Task: estimate the r2SCAN+rVV10 result for AlGeS in R$\bar{3}$m, #166.
Answer: band centre from the valence band top (filled shells, S 3p) -5.20 eV

Task: estimate the DFT (r2SCAN) result for Sn$_{4}$Ir$_{4}$Ba$_{3}$ in I$\bar{4}$3m, #217.
Answer: states at the Fermi level 0.64 per eV per atom

Task: estimate the DFT (r2SCAN) result for LiZrPt in Cmcm.
Answer: computed band gap with spin-orbit coupling 0.00 eV

Q: What does r2SCAN+rVV10 give for NiTlS in P2$_{1}$/c, #14?
A: The energy of formation is -0.3 eV/atom.

Task: estimate the DFT (r2SCAN) result for LiCaGaF6 in P-31c.
Answer: distance to the next valence band 0.00 eV

Q: What does hybrid DFT (HSE06) give for YCsGeSe$_{3}$ in P2$_{1}$/m, #11?
A: The computed least direct gap is 1.61 eV and the computed band gap with spin-orbit coupling is 1.51 eV.

Q: What does DFT (r2SCAN) give for HoPS in Pnma, #62?
A: The mean Bader charge (Ho) is 1.88 e, the mean Bader charge (P) is -0.58 e and the mean Bader charge (S) is -1.31 e.

Q: What does r2SCAN+rVV10 give for UYS$_{4}$ in C2/m, #12?
A: The largest spin moment within a sphere is 1.19 μB.

Q: What does DFT (r2SCAN) give for AlAg$_{2}$F$_{5}$ in Immm, #71?
A: The electron density of states mass is 0.58 m_e, the effective density of conduction states at 300 K is 1.1e+19 per cm³, the distance to the next conduction band is 4.72 eV, the hole mass is 6.5 m_e, the hole density of states mass is 6.6 m_e and the effective density of valence states at 300 K is 4.2e+20 per cm³.

Q: What does DFT (r2SCAN) give for NiIn5 in Pmma (remark: metallic, and in good metals electrons carry most of the heat)?
A: The bulk over shear modulus is 2.67, the longitudinal sound speed is 3.38 km/s, the transverse sound speed is 1.69 km/s, the mean sound speed is 1.90 km/s, the Debye temperature is 201 K and the minimum lattice thermal conductivity is 0.48 W/(m K).

Task: estimate the DFT (r2SCAN) result for HfMnGe in I4/mmm.
Answer: quadrupole coupling size (Mn) 10.4 MHz, highest NQR line (Mn) 2.96 MHz, field gradient Vzz (Ge) 1.68 ×10²¹ V/m², field gradient's asymmetry (Ge) 0.00, quadrupole coupling size (Ge) 7.95 MHz and highest NQR line (Ge) 1.32 MHz

Q: What does r2SCAN+rVV10 give for K4ZnBi2 in C2221, No. 20?
A: The electron density of states mass is 0.17 m_e, the effective density of conduction states at 300 K is 1.8e+18 per cm³, the distance to the next conduction band is 0.94 eV, the hole mass is 1.9 m_e, the hole density of states mass is 5.3 m_e and the effective density of valence states at 300 K is 3.1e+20 per cm³.

Q: What does DFT (r2SCAN) give for SnCu$_{4}$Cr in F$\bar{4}$3m, #216?
A: The energy of formation is 0.0 eV/atom.

Task: estimate the DFT (r2SCAN) result for Al$_{5}$PtPdBa in Imm2, #44.
Answer: mean Bader basin volume (Ba) 25.8 Å³, mean Bader basin volume (Pd) 34.3 Å³, mean Bader basin volume (Pt) 38.7 Å³ and mean Bader basin volume (Al) 12.1 Å³

Task: estimate the r2SCAN+rVV10 result for BiAgSrS$_{3}$ in P2$_{1}$/m, #11.
Answer: energy of formation -1.0 eV/atom

Task: estimate the r2SCAN+U result for WVPbO$_{6}$ in C2, #5.
Answer: electrons per atom (filled shells, Pb 6s) 1.9, band centre from the valence band top (filled shells, Pb 6s) -6.05 eV, electrons per atom (filled shells, Pb 6p) 0.7, band centre from the valence band top (filled shells, Pb 6p) -4.45 eV, electrons per atom (filled shells, V 3d) 2.9 and band centre from the valence band top (filled shells, V 3d) -3.61 eV